Simulation summary

When F on O's site next to a vacancy of O in HfZrO4 (space group Pc) (polar orthorhombic phase, Hf and Zr in alternate (001) planes, charge 0, spin 1/2, on the O site with 2 Hf and 1 Zr at a mean 2.11 Å and the O site with 2 Hf and 2 Zr at a mean 2.19 Å, about C1 symmetry, nucleus: Zr with 6 O at 2.07 to 2.25 Å, with the most spin) is calculated with DD-PBE0 on HSE06 geometries (remark: hardly checked against measurements for such a metal; much of the isotropic part may be the PAW potential's error; the isotropic part is numerically unsure by about 3 MHz; the orbital term is left out, and may be large; the isotropic part lacks core polarization), the isotropic component of the ⁹¹Zr hyperfine tensor is 28.3 MHz.

We ran DD-PBE0 on HSE06 geometries on a vacant oxygen site (Va_O) in monoclinic zirconia (space group No. 14) (charge -1, spin 1/2, on the O site with 4 Zr at a mean 2.21 Å, about C1 symmetry, nucleus: Zr with 7 O at 2.05 to 2.29 Å, 5.81 Å from the atom with the most spin) (remark: hardly checked against measurements for such a metal; much of the isotropic part may be the PAW potential's error; the isotropic part is numerically unsure by about 3 MHz; the orbital term is left out, and may be large; the isotropic part lacks core polarization) and found that its isotropic component of the ⁹¹Zr hyperfine tensor is -9.98 MHz.

When a vacant oxygen site paired with a zirconium atom occupying a silicon lattice site (Va_O–Zr_Si) in low quartz (silica) (charge -1, spin 1/2, about C1 symmetry, nucleus: Zr with 3 O at 1.98 to 2.01 Å, part of the defect and with the most spin) is calculated with r2SCAN on HSE06 geometries (remark: hardly checked against measurements for such a metal; much of the isotropic part may be the PAW potential's error; the isotropic part is numerically unsure by about 3 MHz; the orbital term is left out, and may be large; the isotropic part lacks core polarization; in a test radical the isotropic part was over 25% off the all-electron value), the isotropic component of the ⁹¹Zr hyperfine tensor is 4.05 MHz.